Computed values

r2SCAN+rVV10 predicts that K₄Ru₂OBr₁₀ [I4/mmm] has an O NQCC (absolute value) of 0.953 MHz and a max. NQR freq. (O) of 0.286 MHz.
r2SCAN+rVV10 predicts that C₈H₂₄Cl₂CuN₄O₈ [P1̄] has a Cl NQCC (absolute value) of 1.04 MHz and a max. NQR freq. (Cl) of 0.597 MHz.
DFT-r2SCAN gives KVTeO₆ [P3̄1c] an O NQCC (absolute value) of 4.99 MHz and a max. NQR freq. (O) of 1.47 MHz.
DFT-r2SCAN gives Sr2MgRh4P3 [P-4m2] a Mg NQCC (absolute value) of 0.632 MHz and a max. NQR freq. (Mg) of 0.189 MHz.
DFT-r2SCAN predicts that Ni2PdGa2 [P4/mbm] has a Pd NQCC (absolute value) of 56.3 MHz, a max. NQR freq. (Pd) of 16.9 MHz, a principal component of the electric field gradient at the gallium site of -3.56 ×10²¹ V/m², an EFG asymmetry parameter η at the Ga site of 0.94, a Ga NQCC (absolute value) of 14.7 MHz and a max. NQR freq. (Ga) of 8.38 MHz.
DFT-r2SCAN predicts that Pt₈In₂Bi [P4/mmm] has a Bi NQCC (absolute value) of 116 MHz and a max. NQR freq. (Bi) of 19.3 MHz.
DFT-r2SCAN predicts that Mg3NiAg2In3 [P-62m] has an In NQCC (absolute value) of 102 MHz and a max. NQR freq. (In) of 16.5 MHz.
DFT-r2SCAN predicts that ScMg₂In [Cmcm] has a Mg NQCC (absolute value) of 3.91 MHz, a max. NQR freq. (Mg) of 1.15 MHz, a principal component of the electric field gradient at the indium site of 7.33 ×10²¹ V/m², an EFG asymmetry parameter η at the In site of 0.56, an In NQCC (absolute value) of 137 MHz and a max. NQR freq. (In) of 22.2 MHz.